Computed values

[HSE06-D3(BJ)//r2SCAN+rVV10] amorphous SiO2 with 1.4 free OH per nm², ligand transfer O* + GeF4 → O-GeF3* + F*, which hands F to a top Si atom (originally bonded to 4 O), 1.45 nm² cell (remark: not checked against measurements; one patch of a glass that a learned potential made; the site is in a strained three-membered ring; the surface is metastable, as it has a lower form): adsorption energy before reaction (negative if bound) = -0.50 eV, reaction energy (from the separated reactants to the product) = -2.08 eV
[PBEsol on r2SCAN geometries] interstitial Mg in amorphous W2C, relaxed from the largest voids, site-averaged (remark: not checked against measurements; a learned potential made the glass; an estimate, as the glass settled further at some sites): solution energy (against bulk Mg) = 0.98 eV
[rev-vdW-DF2] Ru(0001) + 1/4 ML O (hcp hollows, 2×2), band of the up-and-down vibration of H bonded to three Ru (one mode per cell) at the reacting site after the step Pt(MeCp)Me3 → C9H15Pt* + H* (Pt(MeCp)Me3 dissociates at a C-H bond of the ring's methyl), in-plane cell area of 1.0 nm² (remark: such values missed their lab check in r2SCAN+rVV10; the product may have lower forms): harmonic wavenumber = 1197 cm-1
[r2SCAN ΔSCF] amorphous Ga-Zn-O with Ga:Zn = 1:5, Ga atom (neighbours O at 1.82, 1.82, 1.83 and 1.93 Å; nearest metal Zn at 3.04 Å; 2.48 Å from the defect) at interstitial H (charge +1; as a hydroxyl; nearest metals Ga at 2.5 Å, Zn at 2.6 Å, Zn at 2.9 Å, Zn at 2.9 Å and Zn at 3.0 Å) (remark: not checked against measurements; a learned potential made the glass; without the cell's charged background, about 0.2 eV higher per unit of positive charge): core-level Ga 2p binding-energy shift (relative to its element's mean in the defect-free film) = 0.66 eV
[r²SCAN] alpha-quartz GeO2 [P3121], P on Ge's site next to Y on Ge's site, charge 0, C1 symmetry: mean distance from P to 2 O neighbours (for the defect's P) = 1.517 Å, net spin moment = 0 μB
[HSE06 on r2SCAN geometries] amorphous In-Ga oxide (In:Ga = 1:2), O atom (bonded to 1 In and 3 Ga at 1.95 to 2.19 Å), defect-free, quenched sample 3 (remark: such values missed their lab check; a learned potential made the glass): quadrupole coupling C_Q of ¹⁷O = 2.62 MHz
[HSE06 on r2SCAN geometries] amorphous In-Ga-O with In:Ga = 1:5, Ga atom (bonded to 4 O; 3.03 Å from the defect) at interstitial H (charge -1; as H on metal; nearest metals Ga at 1.6 Å, In at 2.3 Å, Ga at 3.0 Å, In at 3.1 Å and Ga at 3.2 Å) (remark: such values missed their lab check; a learned potential made the glass; usually not the lowest form at this charge): quadrupole coupling C_Q of ⁷¹Ga = -10.7 MHz
[HSE06 on r2SCAN geometries] amorphous indium gallium zinc oxide with an atomic ratio of In:Ga:Zn = 2:3:1, O atom (bonded to 1 In, 1 Ga and 1 Zn; 3.46 Å from the defect) at an O vacancy (charge 0; the missing O was bonded to 2 Ga and 1 Zn; nearest metals Ga at 1.5 Å, Zn at 1.8 Å, In at 2.5 Å, Ga at 3.0 Å and Zn at 3.2 Å) (remark: such values missed their lab check; a learned potential made the glass; the sign means little, as η is near 1): quadrupole coupling C_Q of ¹⁷O = -3.23 MHz
[TASK on r2SCAN geometries] heavily Ge-doped In2O3 (Ia-3) with 1.56% substitution on the In sublattice (4.8×10²⁰ cm⁻³), uncharged dopants in a regular array, each next to 6 oxygen atoms, r2SCAN lattice as before doping, point symmetry -3 at the dopant, SOC ignored (remark: the same calculation in HSE06 missed its lab check; another form is close in energy, and other methods may prefer it): computed change in the band gap (undoped host with as many electrons in jellium) = -0.025 eV, rise of the absorption edge (undoped host with as many electrons in jellium) = 0.746 eV, optical effective mass (undoped host with as many electrons in jellium) = 0.344 m_e, unscreened plasma energy (undoped host with as many electrons in jellium) = 1.38 eV
[HISS] V_O near the a-HfO2/a-In2O3 interface, at a depth of 0.6 Å in amorphous In2O3 from interface 1 (remark: one site in one model; one charge is only metastable; includes a wider rearrangement of the stack; a lower structure may be missing; the same calculation in HSE06 missed its lab check): transition level above valence band of amorphous In2O3 (+2/+1) = 4.64 eV
[HSE06 at r2SCAN's lattice] GaN, F_i-P_N, charge -1, Cs symmetry, local vibrational mode: the 2nd highest of 9, mostly of atoms other than the defect's F (remark: the structure may be metastable in r2SCAN): harmonic wavenumber = 800 cm-1
[ωB97M-V/C-PCM//B3LYP-D4] aqueous Si-O scission with H3PO4 as the etching species (Si(OH)3-OSi(OH)3 cluster for SiO2), 4 additional explicit H₂O, etchant at 1 mol L⁻¹, associative reaction path (remark: this method missed its lab check): Gibbs energy barrier at 25 °C (largest rise from the reactants or any minimum reached first) = 76.2 kJ/mol, log10 of the Eyring rate per bond in s⁻¹ (25 °C, 1 mol/L of etchant) = -0.6
[CCSD(T)//ωB97X-D3(BJ)] gaseous Ni(O2CH)2, name: bis(formato)nickel (remark: not checked against measurements; a ground state's spin is unsure): vertical ionization energy = 11.10 eV, vertical electron affinity = 1.25 eV, adiabatic electron affinity = 2.03 eV
[PBEsol on HSE06 geometries] theta-Al2O3, V_Al-N_O, charge +1, spin 1/2, on the Al site with 4 O at a mean 1.77 Å and the O site with 3 Al at a mean 1.83 Å, about C1 symmetry, nucleus: Al with 6 O at 1.85 to 2.00 Å, part of the defect, 2.73 Å from the atom with the most spin: quadrupole coupling eQVzz/h of ²⁷Al = 6.23 MHz, net spin on the atom (in its Voronoi cell) = 0.000 electrons
[HSE06-D3(BJ)//r2SCAN+rVV10 with a ωB97M-V cluster correction] fully H-terminated diamond(111) (1 ML, one H per top-layer C), etch step (*C)3CH + HF(g) → (*C)3CF + H2(g) (HF replacing H), simulation cell of 0.88 nm² (remark: r2SCAN+rVV10 missed its lab check on barriers): activation barrier (from the adsorbed state) = 3.84 eV, transition-state energy (relative to the separated reactants) = 3.75 eV, reverse barrier (from the adsorbed products) = 3.07 eV, overall barrier (largest rise from any state to a later one, desorption included) = 3.84 eV
[rev-vdW-DF2] NH2 adsorbed on Ir(211) precovered with 1.6 (MeCp) per nm², 1.82 nm² cell (remark: this method missed its lab check on clean surfaces): formation energy (against NH3(g) and H2(g)) = -1.12 eV
[optB86b-vdW on r2SCAN geometries] RuTi [Pm-3m], Ni_Ti, chemical-potential range limited by precipitation of the pure elements or by vacancies forming spontaneously, without other compounds as competing phases (remark: not checked against measurements): solution energy (Ru-rich, Ni from bulk Ni) = 0.56 eV, solution energy (Ti-rich, Ni from bulk Ni) = 2.09 eV
[PBEsol ΔSCF on HSE06 geometries] amorphous InGaZn4O7 with an amorphous Al2O3 overlayer, In atom (bonded to 5 O at 2.05 to 2.15 Å; 2.3 Å from the defect's centre; 2.1 Å into the amorphous InGaZn4O7 from the interface) at an O vacancy (charge +2; 1.4 Å into the amorphous InGaZn4O7 from the interface) in a stack (remark: atoms' shifts narrowly missed their lab check; one small model of the interface): core-level In 3d binding-energy shift (relative to the mean line inside the amorphous InGaZn4O7 without the defect) = 0.37 eV, initial-state part of the In 3d shift (relative to the mean line inside the amorphous InGaZn4O7 without the defect) = 0.33 eV, final-state (screening) part of the In 3d shift (relative to the mean line inside the amorphous InGaZn4O7 without the defect) = 0.04 eV
[r²SCAN] initially bare Ge(100), with buckled dimers (p(2×2)), then modified (added HBr: 4.7 per nm²), recoil ejection of Br from the surface, kick along the outward normal to the Br atom, which has 1 Br-Ge bond to the surface and is outermost, 1.28 nm² cell at 0 K (remark: Bader's method divides the host's own bonds unreliably): mean Bader charge of the Ge bonded to it (before the kick) = 0.65 e
[r2SCAN + T-matrix and Boltzmann transport] α-Ga2O3 [R-3c], Cr on Ga's site, neutral, 3 unpaired electrons, 1e20 defects/cm³, 300 K, relaxation-time approximation (remark: this method missed its lab check; leaves out scattering by the defect's spin or reorientation): phonon frequency (below which 50% of the heat is carried) = 2.6 THz, phonon mean free path (below which 50% of the heat is carried) = 69 nm
[HSE06] ordered Hf0.5Zr0.5O2 [P-1], As_O, ordered alloy, Wyckoff 2i, site environment 1 Hf + 2 Zr + 1 O, d_avg = 2.20 Å (remark: a further charge may be stable; not checked against measurements): highest stable charge = 7 e
[r²SCAN] H/Si(110) (initially one H atop each surface Si) with 4.8 × 10¹⁴ cm⁻² of the H replaced by F, recoil ejection of F from the surface, 1.25 nm² slab at 0 K, F launched along the outward normal from 0.01 Å below the top atom, 1 bond to substrate Si: length of its F-Si bond to the surface (before the kick) = 1.62 Å, Bader charge of the kicked F (before the kick) = -0.86 e
[r2SCAN+rVV10//rev-vdW-DF2] NiCl on δ-Ni2Si(100) in the b < a < c setting, Ni-terminated, precovered with Cl (5.7 nm⁻²), in-plane cell area 1.05 nm² (remark: the same calculation in rev-vdW-DF2 missed its lab check on clean surfaces; an adsorbed state may be short-lived): formation energy (against Ni(s), HCl(g) and H2(g)) = -1.11 eV, change in adsorption energy from the clean surface (positive if weaker) = 0.34 eV
[r2SCAN+rVV10] one Cl atom on free-standing monolayer 1H-WSe2 with one Se vacancy in the upper face (remark: bonds of the sheet break open; the atom probably desorbs more easily than it passes): zero-point correction to the barrier to pass through the sheet from where it lands (from above) = 0.00 eV